Simulation summary

| compound | space group | case | functional | result | observed |
|---|---|---|---|---|---|
| YAg8Al4 | I4/mmm | neutral missing Al atom (V_Al), Al-rich | r²SCAN | formation enthalpy 1.4 eV | - |
| Cs8(SH)3(SeH)3S·H2O | Pm | no spin | r²SCAN+rVV10 | average volume per atom 25 Å³/atom | - |
| Al3AsP2 | Cmc2_1 | - | DD-r²SCANH with spin-orbit coupling | excess of the smallest direct bandgap over the fundamental bandgap at the DD-r2SCANH level 0.29 eV | - |
| In4Ga8O15(AsO4)2 | P321 | (0001) surface | r²SCAN+rVV10 | E_vac − E_VBM (semilocal DFT) 9.62 eV; electron affinity χ from a semilocal functional 7.98 eV | - |
| Ca3Ga3Ge2NbO14 | P321 | - | HSE | calculated band gap 5.2 eV | - |
| Sr5O(PO4)3 | P6_3/m | - | r²SCAN | maximum local moment m_max 0.87 μB; net magnetization 0.00 T; energy of the lowest non-ferromagnetic order relative to the ferromagnetic state -5 meV per magnetic atom | - |
| SrThW4Si4C2 | P4/mmm | - | r²SCAN | G 115 GPa; Young's modulus 284 GPa | - |
| NaGdGe38Se8S32 | P1 | - | r²SCAN | density ρ 4.19 g/cm3; decomposition energy (negative if stable) 70 meV/atom; cohesive energy per atom 3.65 eV atom⁻¹ | - |
| zirconium difluoride | P6_3/mmc | - | HSE | calculated smallest direct gap 2.98 eV | - |
| ordered Cd0.5Zn0.5In2Se2S2 | Pm | - | r²SCAN+rVV10 | formation energy per atom -0.8 eV atom⁻¹ | - |
| Ti4TaGe3 | I4/mcm | (111) surface | r²SCAN | surface energy 2.0 J/m² | - |
| Sc3Ti4MoN8 | R-3m | - | r²SCAN | average volume per atom 10 Å³/atom | - |
| LaSc(BO3)2 | P2_1 | - | r²SCAN | density ρ 4.53 g/cm3; cohesive energy per atom 7.01 eV atom⁻¹ | - |
| Co2ZnSb | P-3m1 | - | r²SCAN | bulk elastic modulus 44 GPa | - |
| AuReN2 | R-3m | (01-12) surface | r²SCAN | surface energy 0.5 J/m² | - |
| Pt2Si3 | P6_3/mmc | - | r²SCAN | magnetic moment per atom 0.0 μB/atom | - |
| RaBON | R3c | - | r²SCAN+D4 | formation energy per atom -2.0 eV atom⁻¹ | - |
| Ca4NiAu7 | P1 | - | r²SCAN | average volume per atom 22 Å³/atom | - |
| Mg2Zr3N5 | C2/m | - | OFR2 | density ρ 5.72 g/cm3; DOS(E_F) 0.16 per eV per atom | - |
| LiLaCdTeO6 | Pc | - | HSEsol | average volume per atom 12 Å³/atom | - |
| LiCuO2 | P-1 | - | r²SCAN+U+rVV10 | magnetic moment per atom 0.0 μB/atom | - |
| LuTe2 | C2/m | - | HSE | calculated smallest direct gap 1.42 eV; calculated electronic band gap E_g with SOC included 0.57 eV | - |
| SrSiP2 | I-42d | - | HSE | calculated band gap 1.9 eV | - |
| SrPbSeIF | P4/nmm | - | optB86b-vdW | formation energy per atom -2.0 eV atom⁻¹ | - |
| NiPd3 | P4/nmm | - | r²SCAN | G 63 GPa; Young's modulus 171 GPa | - |
| YIrAl | Pnma | - | revTPSS | magnetic moment per atom 0.0 μB/atom | - |
| tungsten disulfide | R3m | - | HSE06+D3 | formation energy per atom -0.9 eV atom⁻¹ | WS2 (P63/mmc): formation enthalpy = -259.41 kJ/mol (298 K) |
| SrPdSi | P213 | - | r²SCAN | formation energy per atom -0.8 eV atom⁻¹ | - |
| InAlF6 | Fm-3m | (100) surface | r²SCAN | E_vac − E_VBM 9.3 eV | - |
| Ni8Zn3Si13 | F-43m | (110) surface, no spin | r²SCAN | surface energy 1.5 J/m² | - |
| ordered PtSb0.5As1.5 | P2_1 | (101) slab | r²SCAN+rVV10 | surface energy 1.6 J/m² | - |
| delta-Sb2Te | - | - | r²SCAN+D4 | G 22 GPa; Young's modulus 54 GPa | - |